crystal	system	method	remark	result
hydroxylated m-HfO₂(1̄11) surface (OH coverage: 2.3 nm⁻² terminal, 2.3 nm⁻² bridging)	band of the antisymmetric Hf-O stretch of O bonded to four Hf (mixed with the skeletal bend at Hf bonded to two Cl and three O; skeletal bend at Hf bonded to six O; one mode per cell) at the reacting site before the step (O)2HfCl2* + H2O → (O)2HfCl(OH)* + HCl (earlier: HfCl4 binds at O-H and loses Cl as HCl, then the grafted group loses Cl as HCl to another O-H), 1.3 nm² cell	PBEsol	not checked against measurements; less sure, as it couples to atoms that were held	IR intensity per cell with the field normal to the surface 1.0 km/mol
amorphous In-Ga-Zn oxide (In:Ga:Zn = 3:1:1)	O atom (bonded to 2 In and 2 Zn; 3.10 Å from the defect) at an O vacancy (charge 0; the missing O was bonded to 3 In; nearest metals In at 1.7 Å, In at 1.8 Å, In at 2.2 Å, In at 3.2 Å and Ga at 3.6 Å)	LAK on r2SCAN geometries	such values missed their lab check; a learned potential made the glass; the sign means little, as η is near 1	nuclear quadrupole coupling constant C_Q of ¹⁷O -2.91 MHz